Task: estimate the rev-vdW-DF2 result for the reaction Ti(C6H6)2* → Ti(C6H6)* + C6H6* on Si-terminated C54-TiSi2(111) precovered with 17.6 Si per nm² (1.82 nm² cell) (remark: the layer is metastable; DFT didn't follow the whole path).
Answer: Ti-C distance in the transition state (breaking bond) 2.34 Å, magnitude of the transition state's imaginary frequency (rigid slab) 110 cm-1, net Bader charge on the adsorbate in the transition state 0.72 e and zero-point correction to the forward barrier -0.04 eV

Q: What does rev-vdW-DF2 give for Ti(C$_{2}$H$_{4}$)Cl$_{3}$* → TiCl$_{3}$* + C$_{2}$H$_{4}$* on Al-terminated Al$_{3}$Ti(110)?
A: The Ti-C distance in the transition state (breaking bond) is 3.80 Å, the magnitude of the transition state's imaginary frequency (rigid slab) is 65 cm-1, the net Bader charge on the adsorbate in the transition state is -2.34 e and the zero-point correction to the forward barrier is -0.02 eV.

Q: What does rev-vdW-DF2 give for the reaction Ti(CH3CH(CH2)CH3)CpCl2* + H* → TiCpCl2* + CH3CH(CH3)CH3* on Al-terminated γ-TiAl(110) (remark: the barrier may be far too high, as the path may not begin at the reactant's lowest pose)?
A: The Ti-C distance in the transition state (breaking bond) is 2.39 Å, the C-H distance in the transition state (forming bond) is 1.67 Å, the magnitude of the transition state's imaginary frequency (rigid slab) is 695 cm-1, the net Bader charge on the adsorbate in the transition state is -1.29 e and the zero-point correction to the forward barrier is 0.05 eV.

Task: estimate the rev-vdW-DF2 result for the reaction Ti(N(CH3)2)2(Cp)* → Ti(N(CH3)2)2* + (Cp)* on Si-terminated TiSi(210) (axes b < c < a) (remark: the saddle has no imaginary mode on a rigid slab; the surface itself rearranges; DFT didn't follow the whole path).
Answer: Ti-C distance in the transition state (breaking bond) 2.91 Å, net Bader charge on the adsorbate in the transition state -0.20 e and zero-point correction to the forward barrier -0.08 eV